{"formula": "Zr4TaN5", "sg": "I4/mmm, #139", "case": "neutral nitrogen-site vacancy, N-rich", "xc": "r2SCAN meta-GGA", "energy of formation [eV]": 1.16}
{"formula": "BeCo3Al8O16", "sg": "P63mc, #186", "case": "neutral oxygen-site vacancy, O-rich", "xc": "r2SCAN+U", "energy of formation [eV]": 6.57}
{"formula": "AlTa2N3", "sg": "P63/mmc", "case": "neutral N vacancy, N-rich", "xc": "r2SCAN meta-GGA", "energy of formation [eV]": 4.83}
{"formula": "In2AlN3", "sg": "Imm2", "case": "neutral N vacancy, N-rich", "xc": "r2SCAN+rVV10", "energy of formation [eV]": 1.63}